{"formula": "Ba3Al2WO9", "sg": "P-3m1", "xc": "PET-OMat-S+D3(BJ) (machine-learned potential)", "elastic constant C44 [GPa]": 52.74, "Poisson's ratio (Hill average)": 0.317, "longitudinal speed of sound in a polycrystal [km/s]": 5.612, "transverse speed of sound in a polycrystal [km/s]": 2.904, "elastic Debye temperature [K]": 415.6}
{"formula": "BaCa", "sg": "P63/mmc", "xc": "MS-B86bl", "formation energy [eV/atom]": 0.1}
{"formula": "tetragonal Ta3Pd2Zn", "sg": "P4mm, #99", "case": "same cell size and shape as Zr3Pd2Zn", "xc": "HSE06", "theoretical band gap [eV]": 0.0}
{"formula": "orthorhombic La2PdIrAl4", "sg": "Amm2, #38", "xc": "PBEsol", "lowest optical phonon at the zone centre (negative if imaginary) [cm⁻¹]": 71.13}